Computed values

Within ωB97M-V/SMD//B3LYP-D4 with no outer waters, aqueous [Ni(C5H7NO4)(H2O)3] (octahedral, triplet, ligand bound by 1 amine N and 2 carboxyl O; ligand, in any protonation state: L-glutamate) is found to have a q_IAO(Ni) of 1.36 e, an intrinsic atomic orbital charge on the L-glutamate ligand of -1.60 e, a mean IAO charge of the aqua ligands of 0.08 e, a highest IAO charge on any H atom of 0.431 e and an unpaired spin population on the Ni atom of 1.75.